the gas-phase protolysis Sn(CH3)3(OH) + H2O → Sn(CH3)2(OH)2 + CH4 / ωB97X-D3(BJ) / Sn-O distance (new bond, first product): 1.97 angstrom / Mayer bond order (MBO) of the newly formed Sn–O bond in the first product: 0.94 / q_Hirshfeld(Sn) in product 1: 0.66 e / H-C distance (new bond, second product): 1.10 angstrom / Mayer bond order of the new H-C bond in the second product: 1.00
second transition state in the aqueous cleavage of the Sn-O bond of Sn(OH)3-OSi(OH)3 (a cluster model of a silicate of Sn) by HF2⁻, 3 further explicit waters, etchant at 1 mol/L, a path on which the metal first binds the new group; at this point: Sn-F forms and 2 H transfers / B3LYP-D4/C-PCM / Sn–O distance to the leaving group: 2.048 angstrom / imaginary frequency magnitude: 72 1/cm / Sn···F distance for the bond being formed: 3.139 angstrom / ∠(incoming group···central atom–leaving group): 85 °
SnF3-OSn(OH)3 cluster model of SnO2 at the third transition state of tin–oxygen bond scission by HF2⁻ in water, 3 further explicit waters, etchant at 1 mol/L, a path on which the metal first binds the new group; at this point: Sn-O breaks / B3LYP-D4/C-PCM / Sn–O distance to the leaving group: 2.706 angstrom / imaginary frequency magnitude: 69 1/cm